With r2SCAN meta-GGA, we obtain for N solute at the fcc Ir Σ5 (001) twist grain boundary (solute coverage of one atom per 0.74 nm²) (remark: this method missed its lab check) an E_seg,min (from a bulk Ir interstitial site, negative if bound) of -1.57 eV.